Q: What does a mean-field microkinetic model on rev-vdW-DF2 (worse than guessing on published processes) give for a three-step thermal ALD process for MoSi2 with a MoCl5 dose, a SiCl4 dose and a H2 dose, in that order, on Mo/Si-terminated tetragonal MoSi2(110) (doses: 10 Pa for 2 s then 100 Pa for 10 s then 100 Pa for 10 s, with 5 s purges) (remark: this model missed its lab check; no growth of MoSi2, with solid MoCl2 favoured; that may be false, as this functional puts deposition too far uphill; not yet steady)?
A: The net Mo deposition per ALD cycle at 100 °C is 0.00 atoms/nm² and the net Si deposition per ALD cycle at 100 °C is -0.062 atoms/nm².

Q: What does a mean-field microkinetic model on r²SCAN+rVV10//rev-vdW-DF2 (worse than guessing on published processes) give for thermal ALD cycle MoO2I2/purge/O2/purge/H2/purge for Mo growth on Mo(111) (doses: 10 Pa for 2 s then 100 Pa for 10 s then 100 Pa for 10 s, with 5 s purges) (remark: this model missed its lab check; a real surface may go on oxidising; saturation is unsure, as dense layers rebuild the surface; no growth of Mo, with solid MoO2 favoured; that may be false, as this functional puts deposition too far uphill)?
A: The net Mo deposition per ALD cycle at 100 °C is 0.00 atoms/nm² and the net Mo deposition per ALD cycle at 200 °C is 0.00 atoms/nm².